compound  space group  case  theory  remark  result
CaCs2Se2  C2/c, no. 15  neutral Ca vacancy, supercell size: 30 atoms  r2SCAN  doubtful  net spin moment of the cell 1.951 μB
AgCr2CuS6Sb  C2, no. 5  -  r2SCAN  doubtful  mean electron mass 0.69 electron masses
BiLaTe  P4/nmm, no. 129  Se-on-Te substitution, 1-in-8 replacement  HSE06  doubtful: it includes the strain energy of another functional's geometry  substitution energy -0.47 eV
Ge4Si3  Cm, no. 8  -  r2SCAN  -  lattice constant a 17.14 Å; lattice constant b 3.940 Å; lattice constant c 9.635 Å
Ge2Te3  R-3m  (11-20) surface, 8.1 Å film  PBEsol  -  surface energy 0.34 J/m²
C4Mo2SiZr(11-20) slab  P3m1, no. 156  5.1 Å slab  r2SCAN  -  work function 3.97 eV
CoAsO4  Imma  Mo substituting for As, 1 in 4  HISS  -  calculated widest gap near the Fermi level 3.438 eV; calculated gap between filled and empty levels 3.438 eV; net spin moment of the cell 1 μB; largest spin moment on one atom 0.613 μB
S3Se2Sr6Te  Cm, no. 8  -  PET-OMAD-S (machine-learned potential)  -  transverse speed of sound in a polycrystal 2.576 km/s; elastic Debye temperature 276.5 K
Au8Al  I4/mmm  -  PBEsol  -  energy of formation -0.12 eV per atom
Ni12P7Yb2  P-6, no. 174  As-on-P substitution (3-fold site), 1-in-14 replacement  PBEsol  doubtful: the average over energy may be far from the value at the Fermi level itself, and can even change the other way  density of states within about 0.4 eV of the Fermi level 1.159 states/eV per atom
Ca2IrRuSn4  Pm, no. 6  -  r2SCAN  -  lattice constant a 4.318 Å; lattice constant b 7.582 Å; lattice constant c 5.860 Å; density 7.898 g/cm³; mean distance to the nearest neighbour 2.805 Å; mean distance from Ir to its 9 nearest neighbours 2.886 Å
Br2Pb3S2  -  (001) surface slab, thickness ≈ 8 Å, indices referred to the ordered cell  HSE06  -  ionization potential 5.88 eV